Y2RhB10 [Pbam] / DFT-r2SCAN / bare Drude plasma energy: 3.27 eV / lowest principal unscreened plasma frequency: 2.78 eV / energy of the lowest plasmon mode: 18.68 eV / opaque-surface solar absorptance α_sol: 58 % / visible light transmission (VLT) through a 10 nm film: 35 % / hyperbolic bandwidth: 0.00 eV
Tl2AgIn3F12 [R-3m] / DFT-HSE06 / calculated direct gap E_g^dir: 4.97 eV / calculated E_gap with SO coupling: 4.86 eV / calculated minimum direct band gap with spin-orbit coupling: 4.90 eV
La3ZrPd12 [No. 123] / DFT-r2SCAN / ρ × λ (worst axis): 27.6 ×10⁻¹⁶ Ω m²
BaLa3In2 [Pm] / DFT-r2SCAN (remark: metallic, and in good metals electrons carry most of the heat) / K/μ: 1.95 / speed of longitudinal sound waves: 2.99 km s⁻¹ / transverse wave speed c_T: 1.65 km s⁻¹ / mean acoustic wave velocity: 1.84 km s⁻¹ / Θ_D: 167 K / theoretical minimum κ_L: 0.33 W/m·K
CaZn2GaGe [No. 44] / DFT-r2SCAN / lightness in the CIE L*a*b* color space: 78 / CIE 1976 a* coordinate: -2 / b*: -7 / chroma C*: 7
Zr3TaSe8 [No. 166] / r2SCAN+rVV10 / minimum tantalum–selenium bond distance d_min: 2.61 Å / minimum zirconium–selenium bond distance d_min: 2.68 Å
LaTi2Co2 [No. 139] / DFT-r2SCAN / volume-specific absorption cross-section σ_abs/V of a small sphere in H₂O (400–700 nm): 12 μm²/μm³ / volume-specific absorption cross-section σ_abs/V of a small sphere in H₂O (700–1350 nm): 4.3 μm²/μm³
VAl2 [No. 141] / DFT-r2SCAN / atomic volume: 14.4 A^3/atom
La6AsP5 [C2/m] / r2SCAN+rVV10 / C46: 17.8 GPa
K3Bi3USe8 [No. 166] / r2SCAN+rVV10 / minimum uranium–selenium bond distance d_min: 2.86 Å / minimum bismuth–selenium bond distance d_min: 2.94 Å / minimum potassium–selenium bond distance d_min: 3.28 Å
CuP15 [P-1] / r2SCAN+rVV10 / number of electrons in occupied 3d states per Cu atom: 9.7 / mean energy of the filled copper 3d states measured from the valence band edge: -2.53 eV / number of electrons in occupied 3p states per P atom: 3.3 / mean energy of the filled phosphorus 3p states measured from the valence band edge: -4.18 eV
RbK2DyV2O8 [No. 164] / DFT-r2SCAN / density-of-states mass of conduction electrons: 2.7 mₑ / effective density of states in the conduction band at 300 K: 1.1e+20 cm^-3 / energy separation to the next conduction band: 0.00 eV / effective hole mass: 3.6 mₑ / density-of-states mass m_d* for holes: 10 mₑ / 300 K effective density of valence-band states N_V: 8e+20 cm^-3